Simulation summary

Formula, Case, Functional, Remark, d_min(Ru–Ru) [Å], Maximum Ru–Ru bond length [Å], Ru–C(ads) bond length [Å]
"Ru(0001), with a quarter layer of O in hcp hollows (2×2)", "surface Ru atom (bonded to 9 Ru, and to C of the adsorbate; 1.1 Å below the adsorbate-free surface's top heavy atom) beside reacted W(CO)6 (split into C5O5W (on Ru) and CO (on Ru)), coverage 0.99 per nm²", r2SCAN+rVV10, other products may be lower, 2.68, 2.72, 1.89